formula; symmetry; system; theory; work function [eV]
RuNb2Ta2(1 0 1) surface; #139; 9.4 Å slab; PBEsol; 3.56